Within HISS, Zn on Al's site in α-Al2O3 (space group R-3c) (net spin 2 μB at charge +1 and 1 μB at charge 0) is found to have a configuration-coordinate difference ΔQ between the q = +1 and q = 0 equilibrium geometries of 3.10 amu^½ Å and a peak atomic displacement for the +1/0 charge-state pair of 0.23 Å.